Calculated properties

Crystal  Space group  Functional  Result
cubic platinum  Fm3̄m  DFT-PBE  electronic density of states near the Fermi level (within about 0.4 eV) 1.557 states/eV per atom
NaTaN2  R-3m  PW91+SOC  conduction-band effective mass 0.61 m0